Simulation summary

When Mg substituting for Hf in monoclinic ordered Hf$_{0.5}$Zr$_{0.5}$O$_2$ [Pc] (defect with net charge -2 in the polar orthorhombic polymorph, (001) planes occupied alternately by hafnium and zirconium) is calculated with r2SCAN meta-GGA (remark: such values missed their lab check, which had only other elements), the Zr 3d E$_B$(defective) − E$_B$(pristine) in the initial-state picture for an atom 3.3 Å from the defect centre is -0.41 eV, the initial-state Zr 3d core-level shift (CLS) in binding energy vs. pristine bulk, mean over 2 atoms 3.4 Å from the defect centre is -0.35 eV, the Zr 3d E$_B$(defective) − E$_B$(pristine) in the initial-state picture for an atom 3.5 Å from the defect centre is -0.39 eV and the Zr 3d E$_B$(defective) − E$_B$(pristine) in the initial-state picture for an atom 3.6 Å from the defect centre is -0.46 eV.
We ran r2SCAN meta-GGA on Rh substituting for Zr in monoclinic ZrO$_2$ (q = -1) (remark: such values missed their lab check, which had only other elements) and found that its Zr 3d E$_B$(defective) − E$_B$(pristine) in the initial-state picture for an atom 3.1 Å from the defect centre is -0.16 eV, its Zr 3d E$_B$(defective) − E$_B$(pristine) in the initial-state picture for an atom 3.3 Å from the defect centre is -0.14 eV, its initial-state ΔE$_B$(Zr 3d), defective minus perfect crystal, for a single atom 3.4 Å from the defect centre (lower signed value of 2 site types there) is -0.20 eV, its initial-state Zr 3d core-level binding energy shift relative to the pristine crystal for an atom 3.4 Å from the defect center (higher value of 2 inequivalent site types at that distance) is -0.14 eV, its initial-state ΔE$_B$(Zr 3d), defective minus perfect crystal, for a single atom 3.6 Å from the defect centre (lower signed value of 2 site types there) is -0.36 eV and its initial-state Zr 3d core-level binding energy shift relative to the pristine crystal for an atom 3.6 Å from the defect center (higher value of 2 inequivalent site types at that distance) is -0.27 eV.